First-principles data

Q: What does r²SCAN give for the (213) surface of tetragonal Heusler GaMnPt2?
A: The workfunction is 4.5 eV.

Q: What does GGA-PBEsol give for the (201) surface of Mo7ReSi16 in P4/mmm?
A: The workfunction is 5.0 eV.

Task: estimate the GGA-PBEsol result for the (013) surface of RhCo2 in Pnma.
Answer: workfunction 5.0 eV

Q: What does r²SCAN give for the (100) surface of CsCl-type RuSi in Pm-3m?
A: The workfunction is 4.7 eV.

Q: What does r²SCAN give for the (011) surface of Au3Os5Ta24 in C222?
A: The workfunction is 4.1 eV.

Task: estimate the r²SCAN result for the (11-2) surface of TiNb5C4 in C2/m.
Answer: workfunction 3.9 eV

Task: estimate the r²SCAN result for the (001) surface of Th2SrH6 in P4/nmm.
Answer: workfunction 1.8 eV

Task: estimate the r2SCAN+rVV10 result for the (001) surface of chromium(II) selenide in P4/nmm.
Answer: workfunction 4.8 eV

Q: What does r²SCAN give for the (310) surface of cadmium oxide in Pm-3m?
A: The workfunction is 4.9 eV.

Q: What does r²SCAN give for the (001) surface of Ta3Te in P4/nmm?
A: The workfunction is 3.8 eV.

Task: estimate the r²SCAN result for the (001) surface of Co5SrP3 in Cmcm.
Answer: workfunction 2.5 eV

Task: estimate the r²SCAN result for the (0001) surface of Pd4Ni in P-3m1.
Answer: workfunction 5.3 eV

Q: What does r²SCAN give for the (013) surface of Nb2N3 in Pnma?
A: The workfunction is 4.4 eV.

Q: What does r²SCAN give for the (11-24) surface of GaCuFe in P6_3/mmc?
A: The workfunction is 4.6 eV.

Q: What does GGA-PBEsol give for the (102) surface of Al2Fe2YC in P4/mmm (ISPIN = 1)?
A: The workfunction is 4.4 eV.

Q: What does r²SCAN give for the (110) surface of InRhNi2 in F-43m?
A: The workfunction is 4.5 eV.